Ni migration along the Σ9 (221)[1-10] symmetrical tilt grain boundary in fcc Al | DFT-PBEsol (remark: the same calculation in r2SCAN missed its lab check) | E(substitutional Ni) − E(most stable Ni state there): 0.40 eV | relative energy of the substitutional Ni–vacancy pair on Al sites, referenced to the most stable Ni state there: 0.55 eV | interstitial or interstitialcy Ni defect energy, with the most stable Ni state there as zero: 0.00 eV
diffusion of nickel in bulk rhodium | DFT-PBEsol (remark: the same calculation in r2SCAN missed its lab check) | E(substitutional Ni) − E(most stable Ni state there): 0.00 eV | relative energy of the substitutional Ni–vacancy pair on Rh sites, referenced to the most stable Ni state there: 2.03 eV